With DFT (LDA), we obtain for monoclinic HfZrTiPtAu2Al3 in No. 6 (remark: doubtful: it includes the strain energy of another functional's geometry) a ΔE_mix vs. Amm2 HfZr2PtAu2Al3 and Amm2 HfTi2PtAu2Al3 of 1.404 meV atom⁻¹.